{"formula": "NbPd15Se32", "sg": "P1", "xc": "DFT-r2SCAN", "V/N [Å³ per atom]": 21.0}
{"formula": "LiBiBr4", "sg": "C2/m", "xc": "DFT-HSE06", "calculated Eg (direct) [eV]": 3.19}
{"formula": "BaCrReO6", "sg": "P312", "xc": "DFT-r2SCAN", "density ρ [g/cm3]": 5.96, "E_compound − E_competing phases [meV per atom]": 43, "atomization energy per atom [eV per atom]": 5.69}
{"formula": "Ge4S9", "sg": "Pca2_1", "xc": "r2SCAN+rVV10", "enthalpy of formation [eV per atom]": -0.36}
{"formula": "ZnAl2S4", "sg": "I-4", "case": "(102) surface", "xc": "r2SCAN+rVV10", "surface energy σ [J/m^2]": 0.91}
{"formula": "Ag2MgGeO4", "sg": "Pc", "xc": "DFT-r2SCAN", "V/N [Å³ per atom]": 13.8}
{"formula": "half-Heusler magnesium silver antimonide", "xc": "DFT-r2SCAN", "enthalpy of formation [eV per atom]": -0.27}
{"formula": "Ce2Ir12Si7", "sg": "P-6", "xc": "DFT-r2SCAN", "elongation of the equilibrium crystal shape": 1, "flatness of the minimum-surface-energy crystal shape": 1.05, "mean surface energy of the equilibrium morphology [J/m^2]": 2.16, "energy of formation of a 5 nm nanocrystal [eV per atom]": -0.630, "degree of sphericity of the equilibrium crystal habit": 0.95}